Mo₄GaGeC₂ (No. 187) / r²SCAN / density of states within about 0.2 eV of the Fermi energy: 0.514 states/eV per atom
Nb₂CN(11-20) (No. 187), 4.5 Å thick layer / v2-sregTM / density of states within about 0.2 eV of the Fermi energy: 0.728 states/eV per atom
Hf₂TaSe₆ (No. 12), 2D sheet, 1 ML / rev-vdW-DF2 / density of states within about 0.2 eV of the Fermi energy: 0.318 states/eV per atom
La₅Zn₄Al (No. 123) / HSE06 / density of states within about 0.2 eV of the Fermi energy: 0.853 states/eV per atom
PtPd₂Au (No. 166) / optB88-vdW / density of states within about 0.2 eV of the Fermi energy: 1.499 states/eV per atom / average Fermi velocity: 3.034 10⁵ m/s
SrLaTeSe (No. 160) / r²SCAN / density of states within about 0.2 eV of the Fermi energy: 0.478 states/eV per atom / average Fermi velocity: 4.875 10⁵ m/s
Pt₃Ag₂(110) (No. 139), 7.8 Å thick layer / r²SCAN / density of states within about 0.2 eV of the Fermi energy: 0.789 states/eV per atom
TiIr₂(010) (No. 65), 17.7 Å thick layer / SCAN+rVV10 / density of states within about 0.2 eV of the Fermi energy: 0.689 states/eV per atom